DFT results

| crystal | symmetry | case | functional | on-site force constant of W along the softest direction [eV/Å²] | on-site force constant of W along the intermediate principal axis [eV/Å²] | maximum principal value of the onsite force-constant tensor Φ_ii of the tungsten atom [eV/Å²] |
|---|---|---|---|---|---|---|
| rhombohedral GaInO4Zn | R3m | W atom occupying an In lattice site (WIn), ordered approximant, net defect charge +3 e | r2SCAN | 24.0 | 35.4 | 35.4 |